Simulation summary

compound, symmetry, system, functional, volume per atom [Å3/atom]
AuBa2IO2, R-3m, -, MACE-MPA-0 (machine-learned potential), 29.9
Si4GeSn3, P3m1, +1.6% biaxial strain in the (0001) plane, PET-MAD-S 1.6 (machine-learned potential), 26.5